{"compound": "VI2", "space_group": "P-3m1", "method": "PBEsol", "magnetic moment [μB per atom]": 1.0}
{"compound": "rhombohedral ordered Mg₀.₅Zn₀.₅Se", "space_group": "No. 160", "system": "pressurized to 3 GPa", "method": "HSE06@PBE", "calculated lowest direct bandgap [eV]": 2.849}
{"compound": "orthorhombic TiPtSi₂", "space_group": "No. 47", "method": "PBEsol", "formation energy from the elements [eV per atom]": -0.7}
{"compound": "tetragonal perovskite PTO", "system": "biaxially strained by +2% in the (001) plane", "method": "PBE0", "calculated band gap [eV]": 3.6}
{"compound": "trigonal ordered Cd₀.₈₇₅Zn₀.₁₂₅S", "space_group": "No. 156", "method": "PET-OMat-S (machine-learned potential)", "formation energy from the elements [eV per atom]": -0.7}
{"compound": "rhombohedral MgCdSSe", "space_group": "No. 160", "method": "PBE", "density [g/cm³]": 4.931, "mean NN distance [Å]": 2.713, "a-axis length [Å]": 3.892, "lattice parameter c [Å]": 19.08, "Cd-site bond length averaged over the 6 nearest neighbours [Å]": 2.800}
{"compound": "ScSb3Se2Te4", "space_group": "R3m", "method": "PBE+D3(BJ)", "average volume per atom [Å³/atom]": 29}
{"compound": "rhombohedral MgCuPCl", "space_group": "No. 160", "method": "LDA", "formation energy from the elements [eV per atom]": -0.8}